DFT results

- the gas-phase dissociation IrCp(CNMe) → IrCp + CNMe, CNMe: methyl isocyanide: r2SCAN-D4//ωB97X-D3(BJ) (remark: not checked against measurements; a ground state's spin is unsure) D_0 3.23 eV